Compound  Symmetry  Case  Theory  Remark  Result
In3P2Sb  P3m1  neutral P interstitial, under +2% of biaxial strain in the (0001) plane ({111} on the underlying cubic axes), 24-atom cell, from the pure elements  GGA-PBEsol  doubtful  E_form 1.83 eV
ordered Al0.75In0.25Sb  P-43m  As on the Sb site (As_Sb), 1 in 16  GGA-PBEsol  -  lattice parameter along the a axis 6.222 Å; average distance from the dopant site to its 4 nearest neighbors 2.546 Å; relative change in mean atomic volume -1.441 %